compound	space group	system	method	remark	combined contribution of all germanium atoms to the net spin magnetisation [electrons]	combined contribution of all magnesium atoms to the net spin magnetisation [electrons]	combined contribution of all oxygen atoms to the net spin magnetisation [electrons]
alpha-quartz GeO2	P3121	Mg on Ge's site, charge +1, spin 3/2, about C2 symmetry	HSE06	a lower, rearranged state exists; the ground state is unsure	-0.04	-0.01	3.06